AsLiSTe (C2) by HSE06 hybrid DFT => calculated E$_{g}$ (direct) 0.65 eV
NaRb$_{2}$Te$_{4}$Tl (P$\bar{6}$m2) by r2SCAN+rVV10 => ΔH$_{f}$ -0.73 eV/atom